Simulation summary

crystal; symmetry; system; theory; formation energy [eV]
I1 Li1 O3; P3, no. 143; Va_{I}×, 30-atom simulation cell, with respect to the elemental phases; SevenNet-l3i5+D3(BJ) (machine-learned potential); 6.2